DFT results

1. non-crystalline In-Ga oxide of metal composition In:Ga = 2:1, O atom (bonded to 2 In and 2 Ga; 3.95 Å from the defect) at interstitial H (charge +1; as a hydroxyl; nearest metals In at 2.5 Å, In at 2.7 Å, In at 2.7 Å, In at 2.8 Å and In at 2.9 Å): LAK on r2SCAN geometries (remark: such values missed their lab check; a learned potential made the glass) quadrupole coupling C_Q of ¹⁷O 2.66 MHz
2. amorphous In-Ga-Zn-O (In:Ga:Zn = 2:1:2), O atom (bonded to 1 In, 1 Ga and 2 Zn; 3.61 Å from the defect) at an O vacancy (charge 0; the missing O was bonded to 2 In and 1 Ga; nearest metals In at 1.5 Å, In at 2.0 Å, Ga at 2.1 Å, Ga at 3.2 Å and Zn at 3.4 Å): LAK on r2SCAN geometries (remark: such values missed their lab check; a learned potential made the glass; the sign means little, as η is near 1) quadrupole coupling C_Q of ¹⁷O -1.95 MHz
3. amorphous Ga-Zn oxide (Ga:Zn = 1:1), O atom (bonded to 2 Ga and 1 Zn; 1.81 Å from the defect) at an O vacancy holding two H (charge +2; as one H on metal and a hydroxyl; the missing O was bonded to 2 Ga and 1 Zn; nearest metals Ga at 1.8 Å, Zn at 2.2 Å, Ga at 2.9 Å, Zn at 3.1 Å and Ga at 3.2 Å): DFT (r2SCAN) (remark: such values missed their lab check; a learned potential made the glass) quadrupole coupling C_Q of ¹⁷O 4.77 MHz, field-gradient asymmetry η 0.65
4. amorphous In-Ga-Zn-O (In:Ga:Zn = 1:1:4), O atom (bonded to 1 In and 2 Zn; 3.03 Å from the defect) at an O vacancy holding one H (charge -1; as H on metal; the missing O was bonded to 1 In, 1 Ga and 2 Zn; nearest metals Ga at 1.9 Å, Zn at 2.1 Å, In at 2.4 Å, Zn at 2.6 Å and In at 3.3 Å): HSE06 on r2SCAN geometries (remark: such values missed their lab check; a learned potential made the glass; it may ionize in a larger cell; metals trap two of the electrons, and in HSE06 such forms are almost never as stable as charge +1) quadrupole coupling C_Q of ¹⁷O 5.84 MHz
5. amorphous Ga-Zn oxide (Ga:Zn = 5:1), O atom (bonded to 2 Ga and 1 Zn at 1.83 to 2.01 Å), defect-free, quenched sample 8: HSE06 on r2SCAN geometries (remark: such values missed their lab check; a learned potential made the glass) quadrupole coupling C_Q of ¹⁷O 3.09 MHz
6. amorphous In-Ga-Zn-O (In:Ga:Zn = 4:1:1), O atom (bonded to 2 In and 1 Ga; 3.05 Å from the defect) at an O vacancy (charge 0; the missing O was bonded to 3 In; nearest metals In at 1.7 Å, In at 2.1 Å, In at 2.5 Å, In at 3.1 Å and In at 3.1 Å): DFT (r2SCAN) (remark: such values missed their lab check; a learned potential made the glass; it may ionize in a larger cell) quadrupole coupling C_Q of ¹⁷O 6.09 MHz, field-gradient asymmetry η 0.10
7. amorphous In-Ga-Zn-O (In:Ga:Zn = 5:1:6), O atom (bonded to 4 Zn; 3.23 Å from the defect) at an O vacancy (charge 0; the missing O was bonded to 2 In and 2 Zn; nearest metals In at 1.7 Å, Zn at 1.7 Å, In at 2.4 Å, Zn at 2.7 Å and Zn at 3.1 Å): HSE06 on r2SCAN geometries (remark: such values missed their lab check; a learned potential made the glass) quadrupole coupling C_Q of ¹⁷O 2.40 MHz
8. amorphous In-Ga-Zn-O (In:Ga:Zn = 3:2:1), O atom (bonded to 1 Ga and 2 Zn; 3.54 Å from the defect) at interstitial H (charge +1; as a hydroxyl; nearest metals Zn at 2.3 Å, In at 2.4 Å, In at 2.6 Å, In at 2.7 Å and In at 3.5 Å): HSE06 on r2SCAN geometries (remark: such values missed their lab check; a learned potential made the glass) quadrupole coupling C_Q of ¹⁷O -4.75 MHz
9. non-crystalline In-Zn oxide of metal composition In:Zn = 1:3, O atom (bonded to 1 In and 3 Zn; 3.44 Å from the defect) at an O vacancy (charge 0; the missing O was bonded to 2 In and 1 Zn; nearest metals In at 2.0 Å, In at 2.1 Å, Zn at 2.6 Å, Zn at 2.8 Å and Zn at 3.4 Å): HSE06 on r2SCAN geometries (remark: such values missed their lab check; a learned potential made the glass; it may ionize in a larger cell) quadrupole coupling C_Q of ¹⁷O 2.43 MHz
10. amorphous In-Ga-Zn-O (In:Ga:Zn = 3:1:1), O atom (of a hydroxyl; neighbours Zn at 1.97 Å (which has 4 O), In at 2.17 Å (6 O), In at 2.60 Å (6 O); H at 0.975 Å; 0.98 Å from the defect) at interstitial H (charge -1; as a hydroxyl; nearest metals Zn at 2.4 Å, In at 2.6 Å, Ga at 2.6 Å, In at 2.7 Å and In at 2.9 Å): LAK on r2SCAN geometries (remark: such values missed their lab check; a learned potential made the glass; metals trap two of the electrons, and in HSE06 such forms are almost never as stable as charge +1; includes a lasting rearrangement of the glass) quadrupole coupling C_Q of ¹⁷O -5.45 MHz, field-gradient asymmetry η 0.19
11. non-crystalline In-Ga oxide of metal composition In:Ga = 1:2, O atom (bonded to 3 Ga; 2.82 Å from the defect) at an O vacancy holding one H (charge -1; as H on metal; the missing O was bonded to 3 Ga; nearest metals Ga at 2.0 Å, Ga at 2.0 Å, Ga at 2.6 Å, In at 3.2 Å and Ga at 3.3 Å): DFT (r2SCAN) (remark: such values missed their lab check; a learned potential made the glass; metals trap two of the electrons, and in HSE06 such forms are almost never as stable as charge +1) quadrupole coupling C_Q of ¹⁷O 4.28 MHz, field-gradient asymmetry η 0.47
12. amorphous In-Ga-Zn-O (In:Ga:Zn = 1:1:2), O atom (bonded to 2 In and 2 Zn at 2.01 to 2.18 Å), defect-free quenched configuration #8: DFT (r2SCAN) (remark: such values missed their lab check; a learned potential made the glass) quadrupole coupling C_Q of ¹⁷O -4.22 MHz, field-gradient asymmetry η 0.65
13. non-crystalline In-Ga oxide of metal composition In:Ga = 1:1, O atom (bonded to 3 Ga; 2.98 Å from the defect) at interstitial H (charge +1; as a hydroxyl; nearest metals Ga at 2.5 Å, In at 2.6 Å, Ga at 2.6 Å, Ga at 2.7 Å and In at 2.8 Å): LAK on r2SCAN geometries (remark: such values missed their lab check; a learned potential made the glass; includes a lasting rearrangement of the glass) quadrupole coupling C_Q of ¹⁷O 5.01 MHz
14. non-crystalline Ga-Zn oxide of metal composition Ga:Zn = 1:5, O atom (bonded to 4 Zn; 3.58 Å from the defect) at interstitial H (charge -1; as H on metal; nearest metals Zn at 1.6 Å, Zn at 1.7 Å, Zn at 2.5 Å, Zn at 3.0 Å and Ga at 3.0 Å): HSE06 on r2SCAN geometries (remark: such values missed their lab check; a learned potential made the glass; usually not the lowest form at this charge; includes a lasting rearrangement of the glass) quadrupole coupling C_Q of ¹⁷O 3.02 MHz
15. amorphous In-Ga-Zn-O (In:Ga:Zn = 2:1:3), O atom (bonded to 2 In and 1 Ga; to 2 In, 1 Ga and 1 Zn without the defect; 2.74 Å from the defect) at an O vacancy (charge 0; the missing O was bonded to 1 Ga and 2 Zn; nearest metals Ga at 1.4 Å, Zn at 1.5 Å, Zn at 2.1 Å, Zn at 3.1 Å and In at 3.5 Å): HSE06 on r2SCAN geometries (remark: such values missed their lab check; a learned potential made the glass) quadrupole coupling C_Q of ¹⁷O 4.62 MHz
16. non-crystalline In-Ga oxide of metal composition In:Ga = 3:1, O atom (bonded to 4 In at 2.13 to 2.31 Å), defect-free quenched configuration #5: HSE06 on r2SCAN geometries (remark: such values missed their lab check; a learned potential made the glass) quadrupole coupling C_Q of ¹⁷O 2.12 MHz
17. amorphous In-Ga-Zn oxide (In:Ga:Zn = 1:2:1), O atom (bonded to 2 In and 1 Zn; 2.53 Å from the defect) at interstitial H (charge +1; as a hydroxyl; nearest metals Zn at 2.4 Å, Ga at 2.4 Å, In at 2.6 Å, In at 2.6 Å and In at 2.7 Å): LAK on r2SCAN geometries (remark: such values missed their lab check; a learned potential made the glass) quadrupole coupling C_Q of ¹⁷O 4.25 MHz
18. amorphous In-Ga-Zn-O (In:Ga:Zn = 2:3:1), O atom (bonded to 2 Ga and 1 Zn at 1.83 to 2.05 Å), defect-free quenched configuration #8: DFT (r2SCAN) (remark: such values missed their lab check; a learned potential made the glass) quadrupole coupling C_Q of ¹⁷O 4.24 MHz, field-gradient asymmetry η 0.26
19. amorphous In-Ga-Zn-O (In:Ga:Zn = 1:3:6), O atom (bonded to 1 In, 1 Ga and 1 Zn; 2.39 Å from the defect) at interstitial H (charge +1; as a hydroxyl; nearest metals Zn at 2.2 Å, Zn at 2.4 Å, Ga at 2.4 Å, In at 2.7 Å and Zn at 2.8 Å): LAK on r2SCAN geometries (remark: such values missed their lab check; a learned potential made the glass) quadrupole coupling C_Q of ¹⁷O 4.52 MHz
20. amorphous In-Ga-Zn oxide (In:Ga:Zn = 1:4:1), O atom (bonded to 2 Ga and 1 Zn; to 2 Ga without the defect; 3.93 Å from the defect) at an O vacancy with one H 2.5 Å away (charge +1; as H on metal; the missing O was bonded to 3 Ga; the metals nearest to the vacant site are Ga at 1.8 Å, Ga at 2.2 Å, Ga at 2.3 Å, Zn at 2.8 Å and Ga at 3.1 Å): HSE06 on r2SCAN geometries (remark: such values missed their lab check; a learned potential made the glass) quadrupole coupling C_Q of ¹⁷O -4.87 MHz
21. non-crystalline Ga-Zn oxide of metal composition Ga:Zn = 1:2, O atom (bonded to 2 Ga and 2 Zn at 1.84 to 2.37 Å), defect-free quenched configuration #5: HSE06 on r2SCAN geometries (remark: such values missed their lab check; a learned potential made the glass) quadrupole coupling C_Q of ¹⁷O 3.85 MHz
22. In$_2$O$_3$ (amorphous), O atom (bonded to 3 In; 3.42 Å from the defect) at interstitial H (charge +1; as a hydroxyl; nearest metals In at 2.6 Å, In at 2.7 Å, In at 2.8 Å, In at 2.9 Å and In at 2.9 Å): LAK on r2SCAN geometries (remark: such values missed their lab check; a learned potential made the glass) quadrupole coupling C_Q of ¹⁷O 5.71 MHz
23. amorphous In-Zn oxide (In:Zn = 1:2), O atom (bonded to 3 In and 1 Zn; to 2 In and 1 Zn without the defect; 3.97 Å from the defect) at interstitial H (charge -1; as a hydroxyl; nearest metals In at 2.4 Å, Zn at 2.5 Å, Zn at 2.5 Å, In at 2.6 Å and Zn at 3.4 Å): HSE06 on r2SCAN geometries (remark: such values missed their lab check; a learned potential made the glass; it may ionize in a larger cell; metals trap two of the electrons, and in HSE06 such forms are almost never as stable as charge +1; the sign means little, as η is near 1) quadrupole coupling C_Q of ¹⁷O -1.76 MHz
24. InGaZnO$_4$ (amorphous), O atom (bonded to 1 In, 1 Ga and 2 Zn; 2.97 Å from the defect) at an O vacancy with one H 3.4 Å away (charge -1; as H on metal; the missing O was bonded to 3 In and 1 Ga; the metals nearest to the vacant site are Ga at 1.5 Å, Zn at 1.9 Å, Ga at 2.2 Å, Zn at 3.2 Å and Ga at 3.3 Å): LAK on r2SCAN geometries (remark: such values missed their lab check; a learned potential made the glass; metals trap two of the electrons, and in HSE06 such forms are almost never as stable as charge +1) quadrupole coupling C_Q of ¹⁷O -2.40 MHz
25. amorphous In-Ga-Zn-O (In:Ga:Zn = 5:1:3), O atom (bonded to 4 In at 2.11 to 2.14 Å), defect-free quenched configuration #6: HSE06 on r2SCAN geometries (remark: such values missed their lab check; a learned potential made the glass) quadrupole coupling C_Q of ¹⁷O 1.86 MHz
26. amorphous Ga-Zn oxide (Ga:Zn = 2:1), O atom (bonded to 3 Ga; 2.94 Å from the defect) at an O vacancy with one H 4.1 Å away (charge -1; as H on metal; the missing O was bonded to 2 Ga and 1 Zn; the metals nearest to the vacant site are Zn at 1.3 Å, Ga at 1.4 Å, Ga at 2.5 Å, Ga at 3.3 Å and Ga at 3.7 Å): DFT (r2SCAN) (remark: such values missed their lab check; a learned potential made the glass; metals trap two of the electrons; includes a lasting rearrangement of the glass) quadrupole coupling C_Q of ¹⁷O 5.43 MHz, field-gradient asymmetry η 0.44
27. amorphous In-Ga-Zn-O (In:Ga:Zn = 10:1:1), O atom (bonded to 3 In; to 3 In and 1 Zn without the defect; 2.98 Å from the defect) at an O vacancy (charge +2; the missing O was bonded to 2 In and 1 Zn; nearest metals Zn at 1.9 Å, In at 2.2 Å, In at 2.3 Å, In at 3.2 Å and In at 3.5 Å): DFT (r2SCAN) (remark: such values missed their lab check; a learned potential made the glass) quadrupole coupling C_Q of ¹⁷O 4.01 MHz, field-gradient asymmetry η 0.30
28. non-crystalline In-Ga oxide of metal composition In:Ga = 1:5, O atom (bonded to 1 In and 2 Ga; 3.45 Å from the defect) at an O vacancy holding one H (charge +1; as H on metal; the missing O was bonded to 1 In and 2 Ga; nearest metals Ga at 1.7 Å, Ga at 1.8 Å, In at 2.6 Å, Ga at 3.3 Å and In at 3.7 Å): LAK on r2SCAN geometries (remark: such values missed their lab check; a learned potential made the glass) quadrupole coupling C_Q of ¹⁷O 3.45 MHz
29. Ga$_2$O$_3$ (amorphous), O atom (bonded to 3 Ga at 1.80 to 1.90 Å), defect-free quenched configuration #5: HSE06 on r2SCAN geometries (remark: such values missed their lab check; a learned potential made the glass) quadrupole coupling C_Q of ¹⁷O 4.25 MHz
30. amorphous In-Ga-Zn oxide (In:Ga:Zn = 2:1:1), O atom (bonded to 2 In and 2 Ga; 2.38 Å from the defect) at an O vacancy holding one H (charge -1; as H on metal; the missing O was bonded to 1 In, 1 Ga and 1 Zn; nearest metals Zn at 1.5 Å, Ga at 1.8 Å, In at 2.0 Å, Ga at 2.7 Å and Zn at 3.5 Å): DFT (r2SCAN) (remark: such values missed their lab check; a learned potential made the glass; the structure isn't a minimum in HSE06; it may ionize in a larger cell; metals trap two of the electrons, and in HSE06 such forms are almost never as stable as charge +1) quadrupole coupling C_Q of ¹⁷O 1.34 MHz, field-gradient asymmetry η 0.52